Simulation summary

With r2SCAN, from the optical spectrum, we obtain for calcium nickel phosphide (Ca2Ni7P4) (space group Pmn21) a Drude plasma frequency of 1.97 eV.

Calculations on orthorhombic zirconium(IV) molybdate with r2SCAN+rVV10 yield a magnetic moment per atom of 0.00 μ_B/atom.

With DFT-r2SCAN, we obtain for copper cadmium gallium telluride (CuCd2GaTe4) (space group I-42m) a compression modulus of 46 GPa.

With DFT-HSE06, we obtain for lanthanum terbium oxide (La3TbO6) (space group R-3) (remark: 4f levels left out) a calculated direct band gap of 5.31 eV.